Calculated properties

Task: estimate the HSE06 on r2SCAN geometries result for an O atom (bonded to 1 Ga and 2 Zn; 3.19 Å from the defect) at interstitial H (charge +1; as a hydroxyl; nearest metals In at 2.6 Å, Ga at 2.7 Å, Zn at 2.7 Å, Zn at 2.8 Å and Ga at 3.0 Å) in amorphous InGaZnO4 (remark: such values missed their lab check; a learned potential made the glass).
Answer: ¹⁷O quadrupolar coupling constant C_Q 4.03 MHz